DFT results

amorphous SiO2 film surface with an areal OH density of 4.1/nm², tetrakis(ethylmethylamido)hafnium adsorbed on a full inhibitor layer of (dimethylamino)trimethylsilane (bound by SiMe3(NMe2) + H* → SiC3H9* + C2H7N; 2.8 per nm²), cell footprint 1.45 nm² by rev-vdW-DF2//r²SCAN+rVV10 (remark: not checked against measurements; one patch of a glass that a learned potential made; the slab has a lower form) -> non-dissociative adsorption energy (negative if bound) -0.62 eV